When gaseous Rh(SiH3)⁻ (anion of: (silyl)rhodium) is calculated with ωB97M-V//ωB97X-D3(BJ), the ground-state spin multiplicity is 2. When gaseous TiH2Cl⁺ (rearranged, cation of: chlorodihydridotitanium) is calculated with ωB97M-V//ωB97X-D3(BJ), the ground-state spin multiplicity is 3. When gaseous Nb(NtBu)Cl (name: (tert-butylimido)chloroniobium) is calculated with ωB97M-V//ωB97X-D3(BJ), the ground-state spin multiplicity is 3. We ran ωB97M-V//ωB97X-D3(BJ) on gaseous MoSF3⁺ (cation of: trifluorosulfidomolybdenum) and found that its ground-state spin multiplicity is 1. When gaseous Rh(OMe)3⁻ (anion of: trimethoxorhodium) is calculated with ωB97M-V//ωB97X-D3(BJ), the ground-state spin multiplicity is 2. When gaseous GeCl2(OiPr)⁺ (cation of: dichloro(isopropoxo)germanium) is calculated with ωB97M-V//ωB97X-D3(BJ) (remark: the ion is at best metastable), the ground-state spin multiplicity is 1. We ran ωB97M-V//PBE0-D3(BJ) on gaseous Rh(iPr-amd)3 (iPr-amd: N,N'-diisopropylacetamidinato) and found that its ground-state spin multiplicity is 1. We ran ωB97M-V//ωB97X-D3(BJ) on gaseous VCl3(SMe)⁺ (cation of: trichloro(methanethiolato)vanadium) and found that its ground-state spin multiplicity is 1. We ran ωB97M-V//ωB97X-D3(BJ) on gaseous MoMe(CO)2 (name: dicarbonyl(methyl)molybdenum) and found that its ground-state spin multiplicity is 2. When gaseous Zn(NCO)⁺ (cation of: (isocyanato)zinc) is calculated with ωB97M-V//ωB97X-D3(BJ), the ground-state spin multiplicity is 1. We ran ωB97M-V//ωB97X-D3(BJ) on gaseous RuHCl3⁺ (rearranged, cation of: trichlorohydridoruthenium) (remark: a ground state's spin is unsure) and found that its ground-state spin multiplicity is 2. We ran ωB97M-V//ωB97X-D3(BJ) on gaseous Ir(C2H5)Cl2 (remark: a species has a lower, rearranged form) and found that its ground-state spin multiplicity is 3. When gaseous SiCl2 is calculated with ωB97M-V//PBE0-D3(BJ), the ground-state spin multiplicity is 1. When gaseous IrBr4⁺ (cation of: iridium tetrabromide) is calculated with ωB97M-V//ωB97X-D3(BJ), the ground-state spin multiplicity is 1. We ran ωB97M-V//ωB97X-D3(BJ) on gaseous ZrCl2(NMe2)⁺ (cation of: dichloro(dimethylamido)zirconium) and found that its ground-state spin multiplicity is 1. We ran ωB97M-V//ωB97X-D3(BJ) on gaseous Ru(CO)3(CNMe)⁺ (cation of: tricarbonyl(methyl isocyanide)ruthenium) and found that its ground-state spin multiplicity is 2. We ran ωB97M-V//ωB97X-D3(BJ) on gaseous Ir(PF3)2⁻ (anion of: bis(trifluorophosphine)iridium) and found that its ground-state spin multiplicity is 1. When gaseous MoO(Me-amd)2⁻ (anion of: bis(N,N'-dimethylacetamidinato)oxomolybdenum) is calculated with ωB97M-V//ωB97X-D3(BJ) (remark: the ion is at best metastable), the ground-state spin multiplicity is 2. We ran ωB97M-V//ωB97X-D3(BJ) on gaseous Ga(allyl)Me⁺ (cation of: (allyl)(methyl)gallium) and found that its ground-state spin multiplicity is 1. We ran ωB97M-V//ωB97X-D3(BJ) on gaseous AuO (name: gold monoxide) and found that its ground-state spin multiplicity is 2. When gaseous Nb(NtBu)Cl⁻ (anion of: (tert-butylimido)chloroniobium) is calculated with ωB97M-V//ωB97X-D3(BJ) (remark: a ground state's spin is unsure), the ground-state spin multiplicity is 4. When gaseous BCl(NH3) (name: amminechloroboron) is calculated with ωB97M-V//ωB97X-D3(BJ), the ground-state spin multiplicity is 1. We ran ωB97M-V//ωB97X-D3(BJ) on gaseous NHF⁺ (cation of: fluorohydridonitrogen) (remark: a ground state's spin is unsure) and found that its ground-state spin multiplicity is 1. We ran ωB97M-V//ωB97X-D3(BJ) on gaseous PtF6⁺ (cation of: platinum hexafluoride) and found that its ground-state spin multiplicity is 4.